Simulation summary

orthorhombic Al5Ir2Y in No. 71 was studied in r²SCAN, where its Y 4d PDOS per atom integrated over occupied states equals 1.9, its centre of gravity of the occupied Y 4d states with respect to the Fermi energy equals -2.47 eV, its Ir 5d PDOS per atom integrated over occupied states equals 8.3, its centre of gravity of the occupied Ir 5d states with respect to the Fermi energy equals -3.29 eV, its Al 3p PDOS per atom integrated over occupied states equals 2.1 and its centre of gravity of the occupied Al 3p states with respect to the Fermi energy equals -3.82 eV.

Within r²SCAN, orthorhombic BiPtCa in No. 62 is found to have a Pt 5d PDOS per atom integrated over occupied states of 9.3, a centre of gravity of the occupied Pt 5d states with respect to the Fermi energy of -3.13 eV, a Bi 6s PDOS per atom integrated over occupied states of 1.8, a centre of gravity of the occupied Bi 6s states with respect to the Fermi energy of -11.50 eV, a Bi 6p PDOS per atom integrated over occupied states of 3.9 and a centre of gravity of the occupied Bi 6p states with respect to the Fermi energy of -3.33 eV.

Within r2SCAN+U, tetragonal CrF3 in No. 127 is found to have a Cr 3d PDOS per atom integrated over occupied states of 3.8, a VBM-referenced center of mass of the occupied Cr 3d partial DOS of -2.12 eV, a F 2p PDOS per atom integrated over occupied states of 5.6 and a VBM-referenced center of mass of the occupied F 2p partial DOS of -3.73 eV.

Within r²SCAN, monoclinic SrTlO2Cl in No. 11 is found to have an O 2p PDOS per atom integrated over occupied states of 5.0 and a VBM-referenced center of mass of the occupied O 2p partial DOS of -1.33 eV.

Within r²SCAN, monoclinic IrY6Se3S2 in No. 12 is found to have an Y 4d PDOS per atom integrated over occupied states of 2.1, an Ir 5d PDOS per atom integrated over occupied states of 8.1, a centre of gravity of the occupied Ir 5d states with respect to the Fermi energy of -2.72 eV, a Se 4p PDOS per atom integrated over occupied states of 4.7, a centre of gravity of the occupied Se 4p states with respect to the Fermi energy of -4.72 eV and a S 3p PDOS per atom integrated over occupied states of 4.7.

Within r2SCAN+rVV10, triclinic Cs2Zn5(HPO4)6·4H2O in No. 2 is found to have a Cs 5p PDOS per atom integrated over occupied states of 6.0, a VBM-referenced center of mass of the occupied Cs 5p partial DOS of -5.70 eV, a Zn 3d PDOS per atom integrated over occupied states of 9.9, a VBM-referenced center of mass of the occupied Zn 3d partial DOS of -3.54 eV, a H 1s PDOS per atom integrated over occupied states of 0.4 and a VBM-referenced center of mass of the occupied H 1s partial DOS of -7.11 eV.

Within r2SCAN+U, triclinic CuTiP2O8 in No. 1 is found to have a Cu 3d PDOS per atom integrated over occupied states of 9.1, a VBM-referenced center of mass of the occupied Cu 3d partial DOS of -3.78 eV, a Ti 3d PDOS per atom integrated over occupied states of 1.9, a VBM-referenced center of mass of the occupied Ti 3d partial DOS of -4.64 eV, a P 3p PDOS per atom integrated over occupied states of 1.0 and a VBM-referenced center of mass of the occupied P 3p partial DOS of -5.78 eV.

Within r²SCAN, orthorhombic Co2NbP in No. 62 is found to have a Nb 4d PDOS per atom integrated over occupied states of 4.4, a centre of gravity of the occupied Nb 4d states with respect to the Fermi energy of -3.18 eV, a Co 3d PDOS per atom integrated over occupied states of 7.9, a centre of gravity of the occupied Co 3d states with respect to the Fermi energy of -2.35 eV, a P 3p PDOS per atom integrated over occupied states of 3.7 and a centre of gravity of the occupied P 3p states with respect to the Fermi energy of -5.95 eV.

Within r²SCAN, tetragonal GaPt4La2Sb3 in No. 115 is found to have a La 5d PDOS per atom integrated over occupied states of 2.2, a centre of gravity of the occupied La 5d states with respect to the Fermi energy of -2.63 eV, a La 4f PDOS per atom integrated over occupied states of 0.2, a centre of gravity of the occupied La 4f states with respect to the Fermi energy of -1.89 eV, a Pt 5d PDOS per atom integrated over occupied states of 9.1 and a centre of gravity of the occupied Pt 5d states with respect to the Fermi energy of -3.75 eV.

Within r²SCAN, monoclinic Fe3V4Y2C3 in No. 15 is found to have a C 2p PDOS per atom integrated over occupied states of 3.3 and a centre of gravity of the occupied C 2p states with respect to the Fermi energy of -3.73 eV.

tetragonal SrBa2GeO in No. 123 was studied in r2SCAN+rVV10, where its Ba 5p PDOS per atom integrated over occupied states equals 5.9, its centre of gravity of the occupied Ba 5p states with respect to the Fermi energy equals -14.02 eV, its Ge 4s PDOS per atom integrated over occupied states equals 1.7, its centre of gravity of the occupied Ge 4s states with respect to the Fermi energy equals -7.31 eV, its Ge 4p PDOS per atom integrated over occupied states equals 4.2 and its centre of gravity of the occupied Ge 4p states with respect to the Fermi energy equals -1.17 eV.

Within r²SCAN, Heusler MnFe2Si is found to have a Fe 3d PDOS per atom integrated over occupied states of 7.1, a centre of gravity of the occupied Fe 3d states with respect to the Fermi energy of -1.99 eV, a Mn 3d PDOS per atom integrated over occupied states of 5.8, a centre of gravity of the occupied Mn 3d states with respect to the Fermi energy of -2.61 eV, a Si 3p PDOS per atom integrated over occupied states of 3.2 and a centre of gravity of the occupied Si 3p states with respect to the Fermi energy of -4.67 eV.